DFT results

compound, space group, case, theory, result
monoclinic hafnium(IV) oxide, -, "nearest-neighbor Va_O–Ca_Hf pair, charge -1, spin 1/2, on the O site with 3 Hf at a mean 2.08 Å, about C1 symmetry, nucleus: Hf with 6 O at 2.03 to 2.22 Å, with the most spin", r2SCAN on HSE06 geometries, spin density integrated over the atom's Voronoi cell 0.321 electrons
4H-carborundum, P63mc, "nearest-neighbor O_i–Mg_Si pair, 4H polytype, charge -1, spin 1/2, on the quasi-cubic site of Si, about Cs symmetry, nucleus: Si with 4 C at 1.81 to 1.88 Å, 1.81 Å from the atom with the most spin, mean of 2 alike", r2SCAN on HSE06 geometries, spin density integrated over the atom's Voronoi cell 0.004 electrons
elemental silicon (Si), -, "nearest-neighbor Na_i–Au_Si pair, charge -1, spin 1/2, about C1 symmetry, nucleus: Si with 4 Si at 2.35 to 2.36 Å, 5.89 Å from the atom with the most spin", HSE06, spin density integrated over the atom's Voronoi cell 0.035 electrons; s-orbital spin population in the atom's PAW sphere 0.003 electrons; Np↑ − Np↓ in the atom's PAW sphere 0.010 electrons; atomic d spin population ρd (PAW sphere) 0.002 electrons